Calculated properties

DFT-r2SCAN gives TaVPd in P4/nmm a volume of 15 Å³/atom.